First-principles data

Calculations on the reaction Hf(NMe2)4 → HfC8H24N4(H)* (in which the surface's O-H bond parts, with what it took from the surface in brackets; Hf(NMe2)4 = tetrakis(dimethylamido)hafnium) at a full inhibitor layer of methanethiol (bound by MeSH + OH* → CH3S* + H2O; 3.3 per nm²) on a-HfO2 (6.7 OH/nm²) (lateral cell area: 1.19 nm²) with optB88-vdW//r2SCAN+rVV10 (remark: not checked against measurements; one patch of a glass that a learned potential made) yield an E(adsorbed products) − E(separated reactants) of -1.87 eV.

With r2SCAN+rVV10, we obtain for iPrOH adsorbed on amorphous Al2O3 with 7.2 F per nm² (0.90 intact molecules per nm²) (remark: one small patch, and a learned potential made the glass; the surface is metastable, as it has a lower form) an E_def,surf of 0.47 eV, a distortion energy of the adsorbate, E_dist,ads of 0.09 eV, an interaction energy of the deformed adsorbate and surface of -2.32 eV and a nonlocal dispersion component of E_ads of -0.24 eV.